DFT results

Co2PdPtNi8 (space group C2/m); PET-OMat-S (machine-learned potential); bulk elastic modulus: 185 GPa
Ti3AlC (space group Pm-3m), +0.75% uniaxial strain along [110]; SevenNet-l3i5 (machine-learned potential); mean atomic volume: 15 Å^3/atom